{"formula": "hexagonal La2O3", "sg": "P-3m1", "case": "Ni incorporated on the La sublattice (Ni_La), defect charge -2, electron spin 1/2, point symmetry ~C1", "xc": "DD-PBE0 on HSE06 geometries", "net spin on all the La atoms [electrons]": -0.01, "net spin on all the Ni atoms [electrons]": 0.96, "net spin on all the O atoms [electrons]": 0.05}